First-principles data

DFT (PBE) run on ZrTiN2 [P4/mmm], -2.4% biaxial strain in the (001) plane finished: density of states within about 0.2 eV of the Fermi level = 0.412 states/eV per atom, mean Fermi velocity = 7.302 10⁵ m/s, energy relative to the unstrained cell = 27.04 meV/atom, mean in-plane stress, positive in tension = -17.35 GPa